Computed values

Sc$_{2}$YN$_{3}$ (10$\bar{1}$0) surface [No. 164], 11.3 Å thick film by DFT (PBEsol) -> avg. NN distance r$_{NN}$ 2.134 Å, film thickness t from the outermost nuclear positions 9.774 Å, min. internuclear distance 1.987 Å